Simulation summary

r²SCAN+SOC predicts that Sc$_2$InGaN$_4$ in Cmmm, orthorhombic (remark: doubtful: it includes the strain energy of another functional's geometry) has an energy of formation of -1.1 eV per atom.